Calculated properties

When magnesium scandium selenide spinel is calculated with r²SCAN+rVV10, the volume is 24.7 Å³/atom. When rhombohedral SrLaCuPtO6 [R3] is calculated with r²SCAN, the magnetic moment is 0.20 μB/atom. When orthorhombic K2PtSb2 [Cmcm] is calculated with PBE, the volume is 33.8 Å³/atom. When spinel zinc manganite is calculated with r²SCAN, the largest atomic moment is 3.23 μB, the magnetisation is 0.00 T and the lead of parallel spins over the best other order is -68 meV per magnetic atom.